Cs2InGaSe4 (C2) by optB88-vdW => mixing energy relative to CsGaSe2 and CsInSe2 in the C2/c structure 4.839 meV atom⁻¹